First-principles data

O interstitial at the asymmetric Σ33 (2̄ 1̄3 5)/(3̄ 3̄ 2) grain boundary in bcc Mo (misorientation angle 33.6°), site ranked 47 of 90 from the most stable by a learned potential, 0.72 solute atoms per nm² by LAK + Landauer transport (remark: the same calculation in r2SCAN missed its lab check on pure metals' clean boundaries) → increase in resistance-area product over the clean boundary 0.050 fΩ m², RA product 0.937 fΩ m², 1 − T̄ for electrons incident from the (2̄ 1̄3 5) grain (T̄ = mean transmission probability) 52.6 %, 1 − T̄ for electrons incident from the (3̄ 3̄ 2) grain (T̄ = mean transmission probability) 52.1 %, conductance per area from the Landauer formula 0.5589 ×10¹⁵ S/m²
Co at the Σ5 (210)[001] symmetric tilt grain boundary in fcc Rh, substituting for Rh, 3.1 solute atoms per nm² by PBEsol + Landauer transport (remark: the same calculation in r2SCAN missed its lab check on pure metals' clean boundaries; what a magnetic solute adds depends strongly on the functional; may not be converged) → increase in resistance-area product over the clean boundary 0.082 fΩ m², RA product 0.400 fΩ m², ⟨R⟩, average electron reflection probability 48.3 %, conductance per area from the Landauer formula 1.210 ×10¹⁵ S/m²
O at the asymmetric 35.4° grain boundary (1 -4 1)/(-11 -4 5) (Σ27) in fcc Cu, lowest arrangement found, 9.83 solute atoms per nm² by LAK + Landauer transport (remark: the same calculation in r2SCAN missed its lab check on pure metals' clean boundaries; the solute changed the boundary's structure; a lower structure may exist) → increase in resistance-area product over the clean boundary 1.96 fΩ m², RA product 2.14 fΩ m², ⟨R⟩, average electron reflection probability 70.7 %, conductance per area from the Landauer formula 0.3309 ×10¹⁵ S/m²
boron-containing Σ = 3 (111)[11̄0] symmetrical tilt (coherent twin) boundary in face-centred cubic Ir, interstitial, 5.21 solute atoms per nm² by r2SCAN + Landauer transport (remark: this method missed its lab check on pure metals' clean boundaries; the solute hardly binds there; the solute's site lies off the boundary plane; may not be converged) → increase in resistance-area product over the clean boundary 0.136 fΩ m², RA product 0.234 fΩ m², ⟨R⟩, average electron reflection probability 30.7 %, conductance per area from the Landauer formula 1.312 ×10¹⁵ S/m²
C at the (10-12)[1-210] symmetric tilt grain boundary in hcp Ru, interstitial, 5.84 solute atoms per nm² by LAK + Landauer transport (remark: the same calculation in r2SCAN missed its lab check on pure metals' clean boundaries; may not be converged) → increase in resistance-area product over the clean boundary 0.062 fΩ m², RA product 0.612 fΩ m², ⟨R⟩, average electron reflection probability 51.7 %, conductance per area from the Landauer formula 0.8438 ×10¹⁵ S/m²
S substituting for Ru at the Σ3 (111)[1-10] symmetric tilt grain boundary in CsCl-type RuAl, 6.49 solute atoms per nm² by LAK + Landauer transport (remark: the same calculation in r2SCAN missed its lab check on pure metals' clean boundaries; the solute changed the boundary's structure; the functionals differ widely on the added resistance; may not be converged) → increase in resistance-area product over the clean boundary 0.010 fΩ m², RA product 1.54 fΩ m², ⟨R⟩, average electron reflection probability 68.1 %, conductance per area from the Landauer formula 0.4421 ×10¹⁵ S/m²
Mn_Al substitution at the (112)[11̄0] STGB in θ-CuAl₂, 1.21 solute atoms per nm² by r2SCAN + Landauer transport (remark: this method missed its lab check on pure metals' clean boundaries; may include another fault beside the boundary; a lower structure may exist; what a magnetic solute adds depends strongly on the functional; may not be converged) → increase in resistance-area product over the clean boundary 0.081 fΩ m², RA product 0.669 fΩ m², ⟨R⟩, average electron reflection probability 40.0 %, conductance per area from the Landauer formula 0.5973 ×10¹⁵ S/m²
Mg substituting for Si at the (011) twin boundary in C54 TiSi2, 0.88 solute atoms per nm², with a the shortest axis and c the longest by r2SCAN + Landauer transport (remark: this method missed its lab check on pure metals' clean boundaries; the solute hardly binds there; the solute's site lies off the boundary plane; may not be converged) → increase in resistance-area product over the clean boundary 0.15 fΩ m², RA product 0.977 fΩ m², ⟨R⟩, average electron reflection probability 37.4 %, conductance per area from the Landauer formula 0.3829 ×10¹⁵ S/m²